Computed values

Calculations on the (22-1) surface of Ba24Sn7RuO40 (C2) with r2SCAN yield a surface energy σ of 0.6 J m⁻².